Simulation summary

[HSE03] KScSn2O6 (Amm2), on the lattice of KScTi2O6: theoretical Eg (direct) = 5.304 eV
[GW (G0W0 from PBE)] ordered Sn0.5Si0.5C (P-4m2), -3% biaxial strain in the (110) plane: theoretical Eg (direct) = 2.602 eV
[PBE+U] Mn2ZrTiO6 (R3): theoretical Eg (direct) = 2.740 eV
[PBE0@PBE] ZnTa2O6 (zinc tantalate) (C2/m): theoretical Eg (direct) = 6.723 eV [measured: ZnTa2O6 (Pbcn): band gap 4.36 eV]